Q: What does r2SCAN on HSE06 geometries give for a zinc–vacancy defect pair (Zn(Al)–V(N)) in wurtzite aluminium nitride (charge +1, spin 1/2, about Cs symmetry, nucleus: Al with 4 N at 1.88 to 1.91 Å, 2.99 Å from the atom with the most spin, mean of 2 alike)?
A: The quadrupole coupling constant CQ(²⁷Al) is -2.80 MHz and the local spin population from Voronoi analysis is 0.003 electrons.

Task: estimate the r2SCAN on HSE06 geometries result for a fluorine–nitrogen defect pair (F(O)–N(O)) in θ-aluminum(III) oxide (charge -1, spin 1/2, on the O site with 3 Al at a mean 1.83 Å and the O site with 4 Al at a mean 1.93 Å, about C1 symmetry, nucleus: Al with 6 O at 1.78 to 2.04 Å, 3.23 Å from the atom with the most spin) (remark: this charge is never the stable one).
Answer: quadrupole coupling constant CQ(²⁷Al) -8.32 MHz and local spin population from Voronoi analysis 0.015 electrons